| formula | symmetry | theory | volume [Å³/atom] |
|---|---|---|---|
| TlCuBrCl2 | I4/mcm | r2SCAN+rVV10 | 23.9 |
| BaPdH | Cmcm | r²SCAN | 23.5 |